Computed values

Crystal  Symmetry  System  Theory  Remark  Result  measured
CaPdCd  Pnma, orthorhombic  -  LDA  -  density of states within about 0.4 eV of the Fermi level 0.421 states/eV per atom  -
In2Al2NAs3  Pmm2, orthorhombic  -  GGA-PBEsol  -  density of states within about 0.4 eV of the Fermi level 0.067 states/eV per atom  -
CoPdAu2Sn4  C2/m, monoclinic  -  r²SCAN  -  shortest distance between two atoms 2.618 Å  -
ZrZn3  P6_3/mmc, hexagonal  -  GGA-PBEsol  -  density of states within about 0.4 eV of the Fermi level 0.395 states/eV per atom  -
silver thioarsenate (Ag3AsS4)  I-42m, tetragonal  (100) facet, film thickness 11.3 Å  r²SCAN  -  calculated band gap 1.21 eV  -
Ni3AuO  Pm-3m, cubic  neutral Ni-on-Au antisite (Ni_Au), 35-atom simulation cell  r²SCAN  -  density of states within about 0.4 eV of the Fermi level 0.904 states/eV per atom; spin polarisation near the Fermi level -16.41 %; net spin moment of the cell 3.162 μB; largest spin moment on one atom 0.975 μB  -
Hf2Ti3Rh  R-3m, rhombohedral  neutral vacant Hf site (Vac_Hf), 24-atom host supercell, chemical potentials taken from the elemental phases  r2SCAN+SOC  doubtful: it includes the strain energy of another functional's geometry  defect formation energy 3.89 eV  -
Sc3Zr2Co2  C2/m  -  SevenNet-l3i5 (machine-learned potential)  -  energy of formation -0.25 eV/atom  -
MnPt7Ge2  I4/mmm, tetragonal  (100) facet, film thickness 3.9 Å  HSE  -  spin polarisation near the Fermi level -7.29 %; largest spin moment on one atom 4.453 μB  -
TaAl6  I4/mmm, tetragonal  (001) facet, film thickness 14.3 Å  HSE  -  density of states within about 0.2 eV of the Fermi level 0.447 states/eV per atom  -
β-GaS  P63/mmc  Sb substituting for Ga, 1 in 16  LDA  -  calculated widest gap near the Fermi level 0.796 eV; calculated gap between filled and empty levels 0.796 eV  undoped GaS (P63/mmc): band gap = 2.5 eV
La3Ta2N6  I4/mmm, tetragonal  (101) facet, film thickness 7.9 Å  r2SCAN+SOC  doubtful: it includes the strain energy of another functional's geometry  surface energy 1.33 J/m2  -